DFT results

With r²SCAN, we obtain for an O atom (bonded to 1 In and 3 Zn; to 2 In and 2 Zn without the defect; 2.86 Å from the defect) at an O vacancy holding one H (charge -1; as H on metal; the missing O was bonded to 3 In and 1 Ga; nearest metals Ga at 2.0 Å, In at 2.2 Å, In at 2.3 Å, In at 2.7 Å and In at 3.0 Å) in amorphous InGaZnO4 of low density (5.53 g/cm³) (remark: such values missed their lab check; a learned potential made the glass; metals trap two of the electrons, and in HSE06 such forms are almost never as stable as charge +1) an electric quadrupole coupling constant C_Q of the O-17 nucleus of 3.38 MHz and a quadrupolar asymmetry parameter ηQ of 0.29.